Calculated properties

PBEsol on rescaled r²SCAN geometries gives the Mn_Mo-H_i pair in Mo in Im-3m, No. 229 (108-site cell, d<sub>pair</sub> = 3.62 Å, 1 host neighbor in common, CN(H–Mo) = 4) (remark: not checked against measurements; the functionals find different magnetic states) a binding energy (positive if they attract) of 0.021 eV.